{"formula": "antipolar Pbca phase of ZrO₂ with Sc and V substituted on 6.25% and 6.25% of the cation sites, respectively", "case": "zero stress, one Zr₂₈Sc₂V₂O₆₄ special quasirandom structure (SQS)", "xc": "r²SCAN+rVV10", "effective coordination number of Sc": 6.8, "mean bond length of Sc [Å]": 2.163, "effective coordination number of Zr": 6.8, "mean bond length of Zr [Å]": 2.143, "effective coordination number of V": 5.8, "mean bond length of V [Å]": 1.939}
{"formula": "HfZrO₄", "sg": "Pc, monoclinic", "case": "Sc–vacancy defect pair (Sc(Hf)–V(O)), O site, 2 Hf + 1 Zr neighbours at a mean 2.11 Å, net moment 1 μB at charge 0 and 0 μB at charge -1, metastable form at charge -1", "xc": "HSE06", "remark": "such barriers missed their lab check, and real ones can be far lower", "classical capture barrier from the configuration-coordinate curves (electron capture at charge 0) [eV]": 0.04, "Marcus capture barrier (electron capture at charge 0) [eV]": 0.02}
{"formula": "zinc-blende InP", "sg": "F-43m", "case": "I on P's site, charge +2", "xc": "r²SCAN + T-matrix", "remark": "not checked against measurements; the defect's scattering is probably a little low; a charged defect's resonance can depend on the cell's size", "lowest resonant phonon-scattering frequency (sharp or broad, from the scattering phase shifts) [THz]": 3.1}
{"formula": "rutile (TiO₂)", "case": "Mn replacing Ti (Mn(Ti)), total magnetization (μB): 4 for q = -1, 5 for q = -2", "xc": "HSE06", "remark": "the carrier changes its orbital on the way; depends on the cell's size; the host also self-traps holes; from an extrapolated curve; such barriers missed their lab check, and real ones can be far lower", "classical capture barrier from the configuration-coordinate curves (hole capture at charge -2) [eV]": 0.25}
{"formula": "reaction Mo((CH3)3CN)2(N(CH3)2)2* → Mo((CH3)3CN)(N(CH3)2)2* + (CH3)3CN* on Mo(110) precovered with 2.3 (CH3)3CN per nm²", "case": "periodic surface cell of 1.75 square nanometres", "xc": "rev-vdW-DF2", "zero-point correction to the forward barrier [eV]": 0.00}
{"formula": "polar orthorhombic HfO₂", "sg": "Pca2₁, orthorhombic", "case": "Lu replacing Hf (Lu(Hf)), charge 0, spin 1/2, about C1 symmetry, nucleus: Lu with 7 O at 2.13 to 2.43 Å, part of the defect, 4.66 Å from the atom with the most spin", "xc": "PBEsol on HSE06 geometries", "remark": "a lower, rearranged state exists; the defect's images may have set the spin's place; the electron may be partly the host's own; the isotropic part lacks core polarization", "isotropic ¹⁷⁵Lu hyperfine coupling a [MHz]": -4.79, "axial ¹⁷⁵Lu hyperfine coupling b (A∥ = a + 2b) [MHz]": 11.8}
{"formula": "single germanium vacancy near the boundary between SiO₂ and (001) Si₀.₅Ge₀.₅ pseudomorphically strained to silicon", "case": "in the Si₀.₅Ge₀.₅, 4.9 Å away from interface 2, site bonded to 2 germanium and 2 silicon atoms", "xc": "TASK", "remark": "one site in one model; one charge is only metastable; a nearby site is lower; a lower state of another sort isn't counted; the defect moves or rebonds away from this site; the same calculation in HSE06 missed its lab check", "transition level above valence band of Si0.5Ge0.5 (-2/-3) [eV]": 1.27}
{"formula": "α-quartz SiO₂(0001) with 9.7 × 10¹⁴ F atoms/cm²", "case": "etch step (*O)2SiF2 + HF(g) + H2O(g) → (*O)SiF3 + *OH + H2O(g) (HF breaking the Si-O back bond, with H2O as the proton's relay), lateral cell size: 1.44 nm²", "xc": "transition-state theory on HSE06-D3(BJ)//r²SCAN+rVV10", "remark": "r2SCAN+rVV10 missed its lab check on barriers; a barrierless path may exist; the saddle may be that of another motion", "log10 of the rate constant of crossing the barrier in s⁻¹ (from the adsorbed state, 25 °C)": -3.9, "log10 of the rate constant of crossing the barrier in s⁻¹ (from the adsorbed state, 250 °C)": 2.2, "log10 of the rate constant of crossing the barrier in s⁻¹ (from the adsorbed state, 600 °C)": 5.3}
{"formula": "rutile SnO₂(110) hydroxylated with 4.7 terminal + 4.7 bridging OH nm⁻², with 7.0 OH nm⁻² exchanged for Br", "case": "reaction OH(surface) + HBr(g) → Br(surface) + H2O(g), in-plane supercell area: 1.29 nm2", "xc": "rev-vdW-DF2//r²SCAN+rVV10", "remark": "not checked against measurements; sensitive to the slab's thickness", "mean reaction energy (from zero up to this coverage) [eV]": -0.14, "mean reaction energy (from 4.7 per nm² up to this coverage) [eV]": 0.11}
{"formula": "the reaction Co(Me-amd)2* → Co(Me-amd)* + Me-amd* on Si-terminated CoSi2(111) precovered with 8.1 Cl per nm²", "case": "1.49 nm² cell, Me-amd: N,N'-dimethylacetamidinate", "xc": "harmonic transition-state theory on RPBE//rev-vdW-DF2", "remark": "the surface itself rearranges; includes a transfer of charge that depends on the cell, and is probably overstated; the layer rearranges into a higher form than its reference, and a lower one may exist; only an estimate, as no saddle converged; may be too fast, as any rise to the separated fragments isn't counted", "log10 of the forward rate constant in s⁻¹ (200 °C)": -39.2, "log10 of the forward rate constant in s⁻¹ (300 °C)": -30.6, "log10 of the forward rate constant in s⁻¹ (400 °C)": -24.5}
{"formula": "AgCl(100)", "case": "top Ag atom (originally bonded to 4 Cl) carrying 1 hfac (the surface has 1 Cl fewer), in-plane supercell area: 1.81 nm2", "xc": "r²SCAN+rVV10", "remark": "includes a rearrangement of the surface; the whole slab distorted, so it may not be the real surface", "Bader charge of the Ag atom [e]": 0.67, "total Bader charge of the ligands [e]": -0.81, "outward displacement of the Ag atom [Å]": 0.16, "length of the Ag atom's shortest bond to the surface [Å]": 2.69, "number of the Ag atom's remaining bonds to the surface": 3}
{"formula": "Hf₀.₅Zr₀.₅O₂:Mg (Pca2₁, 6.25% cation-site substitution, 3.12% of O sites vacant for charge balance)", "case": "film constrained in plane to the (111) net of the polar phase, biaxially strained by -2%, own lowest-energy orientation, alloy modeled by one Hf₁₅Zr₁₅Mg₂O₆₂ SQS", "xc": "PBEsol", "remark": "not checked against measurements", "computed band gap (counting any defect levels) [eV]": 3.82}
{"formula": "amorphous mixed oxide of indium, gallium and zinc in the atomic proportions 5:1:3", "case": "O atom (bonded to 2 In and 2 Zn; to 3 In and 2 Zn without the defect; 3.25 Å from the defect) at interstitial H (charge +1; as a hydroxyl; nearest metals Ga at 2.3 Å, In at 2.5 Å, Ga at 2.8 Å, In at 2.9 Å and Zn at 3.0 Å)", "xc": "r2SCAN", "remark": "not checked against measurements; a learned potential made the glass; includes a lasting rearrangement of the glass; without the cell's charged background, about 0.2 eV higher per unit of positive charge; with the core hole its sign may differ", "initial-state O 1s binding-energy shift (relative to its element's mean in the defect-free film) [eV]": -0.02, "initial-state O 1s binding-energy shift (relative to the same atom without the defect) [eV]": -0.34}
{"formula": "fragmentation of surface-bound Al(CH₃)₃ into Al(CH₃)₂ and CH₃ adsorbates on Al-terminated RuAl(100) after preadsorption of 13.0 × 10¹⁴ F atoms/cm²", "case": "periodic surface cell of 1.07 square nanometres", "xc": "RPBE//rev-vdW-DF2", "remark": "this method puts whole depositions too far uphill; the surface itself rearranges; the layer rearranges into a higher form than its reference, and a lower one may exist", "reaction energy (each species adsorbed separately) [eV]": -0.80}
{"formula": "vapor-phase conversion of TaH₂Br₃ and SiH₄ into TaH₃Br₂ and SiH₃Br by exchange of ligands", "xc": "ωB97X-D3(BJ)", "activation entropy at 298 K and 1 bar (from separated reactants, singlet path) [J/(mol K)]": -144.3, "zero-point contribution to the activation enthalpy (from separated reactants, singlet path) [kJ/mol]": 7.1}
{"formula": "reaction Ru(Cp)* → Ru(cyclo[CCHCHCHCH])* + H* on Ru(0001) precovered with 3.9 O per nm²", "case": "periodic surface cell of 1.02 square nanometres", "xc": "r²SCAN+rVV10//rev-vdW-DF2", "remark": "the same calculation in rev-vdW-DF2 missed its lab check on clean surfaces' barriers; an adsorbate's ring lies on the surface, and has nearly left its metal", "reverse activation barrier from the separately adsorbed products [eV]": 0.39}
{"formula": "B_Si–H complex near the interface of HfO₂/SiO₂ on Si₀.₇₅Ge₀.₂₅(001) strained to Si", "case": "0.0 Å below interface 1 on the Si₀.₇₅Ge₀.₂₅ side, top SiO₂/Si₀.₇₅Ge₀.₂₅(001) interface", "xc": "HSE06", "remark": "one site in one model; not checked against measurements", "binding energy (positive if bound) relative to interstitial H 6.6 Å into the Si0.75Ge0.25 (Fermi level at the VBM of Si0.75Ge0.25) [eV]": 1.97, "binding energy (positive if bound) relative to interstitial H 6.6 Å into the Si0.75Ge0.25 (Fermi level at mid-gap of Si0.75Ge0.25) [eV]": 2.30, "binding energy (positive if bound) relative to interstitial H 6.6 Å into the Si0.75Ge0.25 (Fermi level at the CBM of Si0.75Ge0.25) [eV]": 1.47}
{"formula": "vitreous Si₄O₅N₂", "case": "reaction Si-O + HCl → Si-Cl + H-O of one molecule with one Si-O bond, at one 1.64 Å bond picked for a low transition state and for a low product, with the attacked Si bonded to 3 O and 1 N, and the leaving O to 2 Si at an angle of 94° to the bond, in the product", "xc": "r²SCAN+rVV10", "remark": "a learned potential made the glass", "distance from the attacked Si to the leaving O [Å]": 2.63, "distance from the attacked Si to the molecule's Cl [Å]": 2.08, "distance from the molecule's Cl to the transferred H [Å]": 2.79, "distance from the leaving O to the transferred H [Å]": 0.97}
{"formula": "P-site-doped AlP (F-43m) with 7.6×10²⁰ Te atoms per cm³ (3.12% of that sublattice)", "case": "periodic charge-neutral doping, pristine r2SCAN lattice constants, SOC not included", "xc": "HSE06 on r²SCAN geometries", "remark": "not checked against measurements", "shift of the valence band edge on doping (aligned at the host's cores) [eV]": -0.037, "spectral weight kept by the valence band edge [%]": 100, "share of the valence band edge on Te [%]": 3.8, "shift of the conduction band edge on doping (aligned at the host's cores) [eV]": -0.082, "spectral weight kept by the conduction band edge [%]": 99, "share of the conduction band edge on Te [%]": 2.5}
{"formula": "bare GaN(10-10)", "case": "recoil ejection of N from the surface, kick along the outward normal to the N atom, which has 4 N-Ga bonds to the surface and lies 0.91 Å below the highest atom, 0.99 nm² cell at 0 K", "xc": "r²SCAN molecular dynamics", "remark": "not checked against measurements", "threshold recoil energy [eV]": 8.92, "ratio of the threshold recoil energy to the frozen-atom removal energy": 1.09}
{"formula": "bare buckled-dimer Ge(100)-p(2×2) surface", "case": "band of the antisymmetric C-H stretch of CH3 bonded to Si (6 modes per cell) at the reacting site after the step SiMe3(NMe2) → SiMe3* + NMe2*, slab model with a cell area of 1.3 nm²", "xc": "r²SCAN+rVV10", "remark": "the product may have lower forms", "mean length of the stretching bonds [Å]": 1.094, "Cartesian force constant between the bond's two atoms (along the bond) [eV/Å²]": 30.0}
{"formula": "zinc-blende GaP", "sg": "F-43m", "case": "Te on P's site next to a vacancy of Ga, charge +1, spin 3/2, about C3v symmetry, nucleus: P with 3 Ga at 2.35 to 2.37 Å, with the most spin, mean of 3 alike", "xc": "PBEsol on HSE06 geometries", "remark": "the ground state is unsure; not a gapped ground state in this method; the isotropic part lacks core polarization; in a test radical the isotropic part was over 25% off the all-electron value", "isotropic ³¹P hyperfine coupling a [MHz]": 84.7, "axial ³¹P hyperfine coupling b (A∥ = a + 2b) [MHz]": 53.3}
{"formula": "amorphous Al₂O₃ surface at a coverage of 7.2 F atoms per nm²", "case": "C atom (bonded to 3 H and C; one of 2 alike) of intact adsorbed AlMe2(OiPr), surface coverage 0.90 nm⁻²", "xc": "r²SCAN ΔSCF on r²SCAN+rVV10 geometries", "remark": "not checked against measurements; one small patch, and a learned potential made the glass; the surface is metastable, as it has a lower form; a bond of the surface opens", "core-level C 1s binding-energy shift (relative to C bonded to 3 H and C in gaseous AlMe2(OiPr)) [eV]": 0.34, "initial-state part of the C 1s shift (relative to C bonded to 3 H and C in gaseous AlMe2(OiPr)) [eV]": 1.06, "final-state (screening) part of the C 1s shift (relative to C bonded to 3 H and C in gaseous AlMe2(OiPr)) [eV]": -0.72}
{"formula": "amorphous Si2N2O", "case": "reaction Si-O + H2S → Si-SH + H-O of one molecule with one Si-O bond, at one 1.61 Å bond picked as typical, with the attacked Si bonded to 1 O and 3 N, and the leaving O to 2 Si at an angle of 163° to the bond", "xc": "r²SCAN on r²SCAN+rVV10 geometries", "remark": "not checked against measurements; a learned potential made the glass; other bonds change too", "energy of the molecule beside the bond before it reacts (relative to the free gas and the empty glass) [eV]": 1.26}
{"formula": "breaking of the silicon-silicon bond in Si(OH)₃-SiF₃ (a molecular model of silicon) by the OH⁻ ion in water", "case": "with 3 extra explicit water molecules and 1 M etchant, via an associative route other than the lowest route identified", "xc": "r²SCAN-D4/SMD//B3LYP-D4", "remark": "this method missed its lab check", "Gibbs energy barrier at 25 °C (largest rise from the reactants or any minimum reached first) [kJ/mol]": 61.7}
{"formula": "one absorbed water molecule (undissociated or split into a hydroxyl pair) in amorphous InGaZnO₄ at a reduced mass density of 5.53 g/cm³", "case": "at a site beside a void where it rests at charge 0 as two hydroxyls, with O bonded to Zn at 1.96 Å, Zn at 2.00 Å, Zn at 2.02 Å, and O bonded to Zn at 2.00 Å, In at 2.11 Å", "xc": "DD-PBE0", "remark": "a learned potential made the glass; not checked against measurements, and a related check on crystals missed; one site in one model; includes a lasting rearrangement of the glass", "energy as two hydroxyls less that as the whole molecule [eV]": -1.24}
{"formula": "Si₃H₈(ads) → SiH₃SiH₂SiH₂(ads) + H(ads) on Si-terminated IrSi(011), axes b < a < c, at an Cl precoverage of 8.9 nm⁻²", "case": "periodic surface cell of 1.57 square nanometres", "xc": "harmonic transition-state theory on optB88-vdW//rev-vdW-DF2", "remark": "the same calculation in rev-vdW-DF2 missed its lab check on clean surfaces' barriers; the saddle has no imaginary mode on a rigid slab; any barrier to entering the layer is left out; DFT didn't follow the whole path", "log10 of the reaction probability per collision from the gas (300 °C, if the layer doesn't block it)": -4.4}
{"formula": "rutile GeO₂", "case": "O-site vacancy (V(O)), total magnetization (μB): 0 for q = +2, 1 for q = +1", "xc": "HISS", "remark": "one charge is never the lowest (negative U)", "mass-weighted displacement ΔQ between the charge states (+2/+1) [amu^½ Å]": 2.41, "largest displacement of an atom between the charge states (+2/+1) [Å]": 0.26}
{"formula": "amorphous In-Zn-O with In:Zn = 5:1", "case": "O atom (bonded to 4 In; 1.80 Å from the defect) at an O vacancy holding one H (charge -1; as H on metal; the missing O was bonded to 3 In; nearest metals In at 1.8 Å, In at 2.1 Å, In at 2.4 Å, In at 3.4 Å and In at 3.6 Å)", "xc": "HSE06 on r²SCAN geometries", "remark": "such values missed their lab check; a learned potential made the glass; it may ionize in a larger cell; metals trap two of the electrons, and in HSE06 such forms are almost never as stable as charge +1; the sign means little, as η is near 1", "quadrupole coupling C_Q of ¹⁷O [MHz]": -3.43}
{"formula": "amorphous mixed oxide of indium, gallium and zinc in the atomic proportions 1:1:4", "case": "O atom (bonded to 1 In and 3 Zn; 3.13 Å from the defect) at an O vacancy holding one H (charge -1; as H on metal; the missing O was bonded to 1 In and 2 Zn; nearest metals Zn at 1.6 Å, Zn at 1.8 Å, In at 1.8 Å, In at 2.8 Å and Zn at 2.8 Å)", "xc": "r2SCAN", "remark": "such values missed their lab check; a learned potential made the glass; metals trap two of the electrons, and in HSE06 such forms are almost never as stable as charge +1", "quadrupole coupling C_Q of ¹⁷O [MHz]": -1.62, "field-gradient asymmetry η": 0.13}
{"formula": "In₀.₅Ga₀.₅As(110) (clean surface)", "case": "etch step *Ga + *AsH2 + HCl(g) → *Ga-Cl + AsH3(g) (HCl turning AsH2 into AsH3, with its Cl going to Ga; once the site has reacted with 2 HCl), lateral cell size: 1.46 nm²", "xc": "transition-state theory on r²SCAN+rVV10", "remark": "not checked against measurements; a barrierless path may exist; a lower path may exist; the alloy is an ordered stand-in", "log10 of the rate of crossing the barrier in s⁻¹ (from the gas at 1 Torr, per free site, 25 °C)": 1.0, "log10 of the rate of crossing the barrier in s⁻¹ (from the gas at 1 Torr, per free site, 250 °C)": 1.9, "log10 of the rate of crossing the barrier in s⁻¹ (from the gas at 1 Torr, per free site, 600 °C)": 2.5, "log10 of the rate constant of crossing the barrier in s⁻¹ (from the adsorbed state, 25 °C)": 1.2, "log10 of the rate constant of crossing the barrier in s⁻¹ (from the adsorbed state, 250 °C)": 6.4, "log10 of the rate constant of crossing the barrier in s⁻¹ (from the adsorbed state, 600 °C)": 9.1}
{"formula": "O_1 on Ir(110)", "xc": "PBEsol", "remark": "not checked against measurements", "adsorption energy from the free atom (negative if bound) [eV]": -5.994}